* rutile TiO2 with 5 Sn for Ti in 8 formula units, one quasi-random cell, stress-free, space group Imm2: r²SCAN+rVV10 (remark: not checked against measurements) ECoN(Ti) 5.8, maximum displacement of titanium atoms from their ideal sites 0.13 Å, maximum displacement of oxygen atoms from their ideal sites 0.09 Å
* RP Sr$_2$TiO$_4$, I4/mmm, stress-free: r²SCAN+rVV10 (remark: not checked against measurements) ECoN(Ti) 6, maximum displacement of titanium atoms from their ideal sites 0.00 Å, maximum displacement of oxygen atoms from their ideal sites 0.04 Å
* (Al, F) co-doped rutile TiO$_2$ with 1 Al replacing Ti and 1 F replacing O in 8 formula units, lowest-energy config. found, (110) film, ε$_{biaxial}$ = -2%, SG Cm: r²SCAN+rVV10 (remark: not checked against measurements) ECoN(Ti) 5.6, maximum displacement of titanium atoms from their ideal sites 0.27 Å, maximum displacement of oxygen atoms from their ideal sites 0.08 Å, maximum displacement of fluorine atoms from their ideal sites 0.08 Å
* monoclinic (P21/c) ZrO2 with Ti on 6.25% of the cation sites, clamped to the polar phase's (111) plane at -2% biaxial strain, in its own lowest orientation, one quasi-random Zr30Ti2O64 cell: r²SCAN+rVV10 (remark: the monoclinic phase is strongly distorted) ECN of Ti 5.2, d$_{mean}$(Ti), bond length 1.950 Å, ECN of Zr 6.3, d$_{mean}$(Zr), bond length 2.121 Å, ECN of O 3.2, d$_{mean}$(O), bond length 2.111 Å